Computed values

We ran PET-OMat-S (machine-learned potential) on the (010) surface of BaAg5Zn2 (Immm) (3.8 Å thick film) and found that its E_surf is 0.71 J m⁻².
We ran DFT-HSE06 on the (110) surface of Pt4Pd5Zn (Pmmm) (4.5 Å thick film) (remark: doubtful: it includes the strain energy of another functional's geometry) and found that its E_surf is 1.45 J m⁻².
We ran DFT-r2SCAN on the (110) surface of CaLaYAg (P4mm) (12.8 Å thick film) and found that its E_surf is 0.71 J m⁻².
When the (110) surface of La2ZnIn (P4/mmm) (13.3 Å thick film) is calculated with vdW-DF2 (remark: doubtful: it includes the strain energy of another functional's geometry), the E_surf is 0.66 J m⁻².
We ran mBEEF on the (001) surface of MgY6Ru5 (Immm) (21.6 Å thick film) (remark: doubtful: it includes the strain energy of another functional's geometry) and found that its E_surf is 1.58 J m⁻².
We ran vdW-DF3-opt1 on the (100) surface of ScRuPtSn (I-4m2) (6.4 Å film) (remark: doubtful: it includes the strain energy of another functional's geometry) and found that its E_surf is 1.82 J m⁻².
When the (010) surface of Sc2S2Te (Immm) (12.6 Å film) is calculated with DFT (LDA) (remark: doubtful: it includes the strain energy of another functional's geometry), the E_surf is 0.55 J m⁻².
When the (101) surface of La4AgAl (P4/mmm) (10.9 Å thick film) is calculated with r2SCAN-L (remark: doubtful: it includes the strain energy of another functional's geometry), the E_surf is 0.89 J m⁻².